Simulation summary

Formula & Symmetry & System & Method & EA [eV] & experimental value \\
\hline
rhombohedral InB2N3 & R-3c, #167 & nanosheet, 3-layer & rev-vdW-DF2 & 3.54 & - \\
orthorhombic ordered Sn0.5Ge0.5O2 (010) & Cmmm, #65 & 9.8 Å thick film & DFT (LDA) & 6.56 & - \\
Na2Te & Pnma & (010) surface, 7.2 Å film & DFT-PBE & 2.94 & - \\
cubic aluminum nitride (AlN) & Fm-3m, #225 & (001)-oriented surface, 4.0 Å thick film & PBE0@PBE & 1.33 & AlN (P63mc): electron affinity = 1.9 eV \\